DFT results

r2SCAN+rVV10 predicts that a LaCuOS (101)/Y$_{2}$SiO$_{5}$ (11-1) stack has a work of separation of 1.30 J/m², a shortest distance across of 2.16 Å and an interface dipole of -0.38 eV. r2SCAN+rVV10 predicts that an InGaO$_{3}$ (10-12)/cubic GaN (110) stack has a work of separation of 2.44 J/m², a shortest distance across of 1.86 Å and an interface dipole of 1.50 eV. r2SCAN+rVV10 predicts that I4/mcm TiSb2(112) on Pna21 MgSiN2(010) (remark: this method failed a lab check: work of separation) has a work of separation of 0.97 J/m². r2SCAN+rVV10 predicts that a Ti$_{3}$B$_{4}$ (001)/CuAl$_{2}$ (101) stack has a work of separation of 2.95 J/m², a shortest distance across of 2.27 Å and a contact potential of -0.72 eV. r2SCAN+rVV10 predicts that Pm-3m YPt3(110) on P-4m2 AlGaAs2(100) [zincblende (110)] (remark: this method failed a lab check: work of separation) has a work of separation of 3.20 J/m². r2SCAN+rVV10 gives a HfIr$_{3}$ (100)/BaTe$_{3}$ (001) stack (remark: this method failed a lab check: work of separation) a work of separation of 3.07 J/m². r2SCAN+rVV10 gives a NbB$_{2}$ (10-11)/ZrSi$_{2}$ (001) stack a work of separation of 2.54 J/m², a shortest distance across of 2.01 Å and a contact potential of 0.00 eV. r2SCAN+rVV10 predicts that a BaPd (010)/LaMg$_{3}$ (111) stack has a work of separation of 1.18 J/m², a shortest distance across of 2.64 Å and a contact potential of -0.25 eV. r2SCAN+rVV10 predicts that a ZrS$_{3}$ (001)/RbSmSe$_{2}$ (10-14) stack has a work of separation of 0.28 J/m², a shortest distance across of 3.37 Å and an interface dipole of 0.09 eV. r2SCAN+rVV10 gives an InP (111)B/Sb$_{2}$Te$_{3}$ (0001) stack a work of separation of 0.39 J/m², a shortest distance across of 3.23 Å and an interface dipole of 0.31 eV. r2SCAN+rVV10 gives P4/mbm Mo3B2(110) on R-3m RbTbSe2(10-14) (remark: this method failed a lab check: work of separation) a work of separation of 1.44 J/m². r2SCAN+rVV10 gives the Ta (110)/BeAl$_{2}$O$_{4}$ (100) interface (remark: this method failed a lab check: a work of adhesion's change between two substrates) a work of separation of 2.01 J/m², a work of adhesion (at most twice the metal's surface energy) of 2.01 J/m² and a contact angle of 107 degrees.